LiV4O10 (P21, monoclinic), element: O by harmonic phonons (r2SCAN+U, with PBEsol+U's Born charges) => lowest optical phonon at Γ (negative if imaginary) by r2SCAN+U 59 cm⁻¹, highest phonon at Γ without the LO shift by r2SCAN+U 1048 cm⁻¹, lowest phonon among the waves that double the cell (negative if imaginary) by r2SCAN+U 16 cm⁻¹, most imaginary phonon (negative, or 0 if there is none) by r2SCAN+U 0 cm⁻¹, top of the phonon spectrum by r2SCAN+U 1091 cm⁻¹, mean phonon frequency by r2SCAN+U 402 cm⁻¹
YMoO3 (Pnma, orthorhombic) by harmonic phonons (r2SCAN+U, with PBEsol+U's Born charges) => lowest optical phonon at Γ (negative if imaginary) by r2SCAN+U 65 cm⁻¹, highest phonon at Γ without the LO shift by r2SCAN+U 676 cm⁻¹, lowest phonon among the waves that double the cell (negative if imaginary) by r2SCAN+U 47 cm⁻¹, most imaginary phonon (negative, or 0 if there is none) by r2SCAN+U 0 cm⁻¹, top of the phonon spectrum by r2SCAN+U 686 cm⁻¹, mean phonon frequency by r2SCAN+U 330 cm⁻¹
CaV3O8 (C2/m, monoclinic) by harmonic phonons (r2SCAN+U, with PBEsol+U's Born charges) => lowest optical phonon at Γ (negative if imaginary) by r2SCAN+U 88 cm⁻¹, highest phonon at Γ without the LO shift by r2SCAN+U 975 cm⁻¹, lowest phonon among the waves that double the cell (negative if imaginary) by r2SCAN+U -32 cm⁻¹, most imaginary phonon (negative, or 0 if there is none) by r2SCAN+U -32 cm⁻¹, top of the phonon spectrum by r2SCAN+U 1009 cm⁻¹
CoTi2O5 (Cmcm, orthorhombic) by harmonic phonons (r2SCAN+U, with PBEsol+U's Born charges) => lowest optical phonon at Γ (negative if imaginary) by r2SCAN+U 105 cm⁻¹, mean phonon frequency by r2SCAN+U 376.8 cm⁻¹, zero-point energy by r2SCAN+U 70.1 meV per atom, highest phonon by r2SCAN+U 859 cm⁻¹
La2ZnNiO6 (R-3, rhombohedral) by r2SCAN+U, harmonic => lowest optical phonon at Γ (negative if imaginary) by r2SCAN+U 67 cm⁻¹, highest phonon at Γ without the LO shift by r2SCAN+U 659 cm⁻¹, lowest phonon among the waves that double the cell (negative if imaginary) by r2SCAN+U 69 cm⁻¹, most imaginary phonon (negative, or 0 if there is none) by r2SCAN+U 0 cm⁻¹, top of the phonon spectrum by r2SCAN+U 676 cm⁻¹, mean phonon frequency by r2SCAN+U 317 cm⁻¹
Sr7Mn7O20 (P2/m, monoclinic) by harmonic phonons (r2SCAN+U, with PBEsol+U's Born charges) => lowest optical phonon at Γ (negative if imaginary) by r2SCAN+U 98 cm⁻¹, mean phonon frequency by r2SCAN+U 323 cm⁻¹, zero-point energy by r2SCAN+U 60.0 meV per atom, top of the phonon spectrum by r2SCAN+U 768 cm⁻¹, harmonic heat capacity per volume at 298 K by r2SCAN+U 2.895 MJ/(m³·K)
Ni(BF4)F (C2/c, monoclinic) by harmonic phonons (r2SCAN+U, with PBEsol+U's Born charges) => lowest optical phonon at Γ (negative if imaginary) by r2SCAN+U 53 cm⁻¹, highest phonon at Γ without the LO shift by r2SCAN+U 1091 cm⁻¹, lowest phonon among the waves that double the cell (negative if imaginary) by r2SCAN+U 20 cm⁻¹, most imaginary phonon (negative, or 0 if there is none) by r2SCAN+U 0 cm⁻¹, top of the phonon spectrum by r2SCAN+U 1169 cm⁻¹, mean phonon frequency by r2SCAN+U 413 cm⁻¹
Fe6Ti4O15 (P-1, triclinic) by harmonic phonons (r2SCAN+U, with PBEsol+U's Born charges) => lowest optical phonon at Γ (negative if imaginary) by r2SCAN+U 108 cm⁻¹, mean phonon frequency by r2SCAN+U 359.5 cm⁻¹, zero-point energy by r2SCAN+U 66.9 meV per atom, highest phonon by r2SCAN+U 736 cm⁻¹
Fe4O5 (Cmcm, orthorhombic) by harmonic phonons (r2SCAN+U, with PBEsol+U's Born charges) => lowest optical phonon at Γ (negative if imaginary) by r2SCAN+U 45 cm⁻¹, highest phonon at Γ without the LO shift by r2SCAN+U 606 cm⁻¹, lowest phonon among the waves that double the cell (negative if imaginary) by r2SCAN+U 29 cm⁻¹, most imaginary phonon (negative, or 0 if there is none) by r2SCAN+U 0 cm⁻¹, top of the phonon spectrum by r2SCAN+U 617 cm⁻¹, mean phonon frequency by r2SCAN+U 322 cm⁻¹
MnCr2O8 (Pnnm, orthorhombic) by harmonic phonons (r2SCAN+U, with PBEsol+U's Born charges) => lowest optical phonon at Γ (negative if imaginary) by r2SCAN+U 71 cm⁻¹, highest phonon at Γ without the LO shift by r2SCAN+U 1103 cm⁻¹, lowest phonon among the waves that double the cell (negative if imaginary) by r2SCAN+U 53 cm⁻¹, most imaginary phonon (negative, or 0 if there is none) by r2SCAN+U 0 cm⁻¹, top of the phonon spectrum by r2SCAN+U 1103 cm⁻¹, mean phonon frequency by r2SCAN+U 440 cm⁻¹
Ni15Ti4O24 (P-3m1) by harmonic phonons (r2SCAN+U, with PBEsol+U's Born charges) => lowest optical phonon at Γ (negative if imaginary) by r2SCAN+U 81 cm⁻¹, mean phonon frequency by r2SCAN+U 366 cm⁻¹, zero-point energy by r2SCAN+U 68.1 meV per atom, top of the phonon spectrum by r2SCAN+U 793 cm⁻¹, harmonic heat capacity per volume at 298 K by r2SCAN+U 3.13 MJ/(m³·K)
spessartine (Mn3Al2Si3O12) by harmonic phonons (r2SCAN+U, with PBEsol+U's Born charges) => lowest optical phonon at Γ (negative if imaginary) by r2SCAN+U 103 cm⁻¹, mean phonon frequency by r2SCAN+U 463 cm⁻¹, zero-point energy by r2SCAN+U 86.1 meV per atom, top of the phonon spectrum by r2SCAN+U 1030 cm⁻¹, root-mean-square displacement of O along one axis at 0 K by r2SCAN+U 0.0519 Å, mean force constant of O by r2SCAN+U 304 N/m
LaNiB3O7 (Cmme, orthorhombic) by harmonic phonons (r2SCAN+U, with PBEsol+U's Born charges) => lowest optical phonon at Γ (negative if imaginary) by r2SCAN+U 84 cm⁻¹, highest phonon at Γ without the LO shift by r2SCAN+U 1170 cm⁻¹, lowest phonon among the waves that double the cell (negative if imaginary) by r2SCAN+U 75 cm⁻¹, most imaginary phonon (negative, or 0 if there is none) by r2SCAN+U 0 cm⁻¹, top of the phonon spectrum by r2SCAN+U 1343 cm⁻¹, mean phonon frequency by r2SCAN+U 566 cm⁻¹
LiCr(CO3)2 (R-3), element: Li by harmonic phonons (r2SCAN+U, with PBEsol+U's Born charges) => lowest optical phonon at Γ (negative if imaginary) by r2SCAN+U 231 cm⁻¹, highest phonon at Γ without the LO shift by r2SCAN+U 1443 cm⁻¹, lowest phonon among the waves that double the cell (negative if imaginary) by r2SCAN+U 71 cm⁻¹, most imaginary phonon (negative, or 0 if there is none) by r2SCAN+U 0 cm⁻¹, top of the phonon spectrum by r2SCAN+U 1570 cm⁻¹, mean phonon frequency by r2SCAN+U 599 cm⁻¹
Cu5O2(AsO4)2 (P-1) by harmonic phonons (r2SCAN+U, with PBEsol+U's Born charges) => lowest optical phonon at Γ (negative if imaginary) by r2SCAN+U 73 cm⁻¹, highest phonon at Γ without the LO shift by r2SCAN+U 907 cm⁻¹, lowest phonon among the waves that double the cell (negative if imaginary) by r2SCAN+U 26 cm⁻¹, most imaginary phonon (negative, or 0 if there is none) by r2SCAN+U 0 cm⁻¹, top of the phonon spectrum by r2SCAN+U 938 cm⁻¹, mean phonon frequency by r2SCAN+U 371 cm⁻¹